Compound  Symmetry  Method  Atomic volume [Å^3/atom]
AuAgBi4  P4/mmm, No. 123  r2SCAN meta-GGA  29.0
manganese(II) hexafluorotitanate  P-1, No. 2  HISS  15.6